Calculated properties

Si3Ge (P-4m2) with a substitutional S concentration of 7.5×10²⁰/cm³ (6.25% of Ge lattice sites) (ordered alloy phase, periodic dopants in the neutral charge state, undoped r2SCAN lattice vectors, spin-orbit effects omitted) was studied in TASK on r²SCAN geometries (remark: not checked against measurements; its carriers are neither clearly free nor bound), where its undoped-host energy of the Γ–Z conduction valley 0.33 of the way from Γ toward Z, measured from the CBM equals 0.254 eV.
Si3Ge (P-4m2) with Pb on 2.08% of the Si sites (7.5×10²⁰ cm⁻³) (ordered alloy, periodic array of neutral dopants, site beside 2 Si and 2 Ge, at the undoped r2SCAN lattice, site symmetry mm2, no spin-orbit coupling) was studied in LAK on r²SCAN geometries (remark: not checked against measurements; another form is close in energy, and other methods may prefer it), where its undoped-host energy of the Γ–Z conduction valley 0.33 of the way from Γ toward Z, measured from the CBM equals 0.156 eV and its change in the conduction valley energy at 0.33 of the Γ→Z path relative to the band edge due to doping equals -0.012 eV.
Si3Ge (P-4m2) with Bi on 1.04% of the Si sites (3.8×10²⁰ cm⁻³) (ordered alloy, periodic array of neutral dopants, site beside 2 Si and 2 Ge, at the undoped r2SCAN lattice, site symmetry mm2, no spin-orbit coupling) was studied in TASK on r²SCAN geometries (remark: not checked against measurements; another form is close in energy, and other methods may prefer it), where its undoped-host energy of the Γ–Z conduction valley 0.33 of the way from Γ toward Z, measured from the CBM equals 0.254 eV and its change in the conduction valley energy at 0.33 of the Γ→Z path relative to the band edge due to doping equals -0.013 eV.